First-principles data

FeNiI₄ (#11), 2D sheet, 1-layer-thick film by DFT-LDA (remark: doubtful: it includes the strain energy of another functional's geometry) -> energy of formation -0.27 eV per atom
ZnTe, (110)-oriented slab, thickness ~9 Å, Se replacing the outermost Te atoms by GGA-PBE -> electron affinity 4.11 eV